Calculated properties

Within DD-RSH-CAM with spin-orbit coupling, MgZnSeS (#156) is found to have a calculated DD-RSH-CAM direct–fundamental gap difference Eg,dir − Eg of 0.00 eV.
Within DD-RSH-CAM with spin-orbit coupling, Ba3Sb2O8 (#166) is found to have a calculated DD-RSH-CAM direct–fundamental gap difference Eg,dir − Eg of 0.00 eV.
AgC4N3 (#46) was studied in DD-RSH-CAM with spin-orbit coupling, where its calculated DD-RSH-CAM direct–fundamental gap difference Eg,dir − Eg equals 0.10 eV.
Within DD-RSH-CAM with spin-orbit coupling, cadmium beryllium telluride (CdBeTe2) (#33) is found to have a calculated DD-RSH-CAM direct–fundamental gap difference Eg,dir − Eg of 0.00 eV.